First-principles data

## rock-salt LaSe (space group Fm-3m)
GGA-PBE results
density: 6.364 g/cm³
mean distance to the nearest neighbour: 3.052 Å
lattice constant a: 6.104 Å
mean distance from the Se site to its 6 nearest neighbours: 3.052 Å
observed: a = 6.066 Å (NaCl type)

## HfZrO$_4$ (space group P2$_1$/c, no. 14)
GGA-PBE results
density: 7.168 g/cm³
mean distance to the nearest neighbour: 2.097 Å
lattice constant a: 5.861 Å
lattice constant b: 4.882 Å
lattice constant c: 5.859 Å
β of the conventional cell: 112.7 °

## In5GaTe4Se2, sheet
GGA-PBEsol results
computed smallest direct gap: 1.658 eV

## WMo$_3$SSe$_7$, 2D slab
GGA-PBE results
mean electron effective mass: 0.50 electron masses

## CaFe$_3$Mn$_4$O$_{12}$ (space group R-3, no. 148)
PBE+U results
net magnetic moment: 0.0 μB per atom

## WC-type MoN, +1% uniaxial deformation along [1-100]
GGA-PBEsol results
lowest optical phonon at the zone centre (negative if imaginary): 495.0 cm⁻¹

## RhCoAl$_2$ (space group P4/mmm, no. 123)
SevenNet-l3i5 (machine-learned potential) results
formation energy: -0.9 eV per atom

## InGaAlP$_3$ (space group P3m1, no. 156), initial symmetry P3m1, configuration 1
SevenNet-0 (machine-learned potential) results
formation energy: -0.4 eV per atom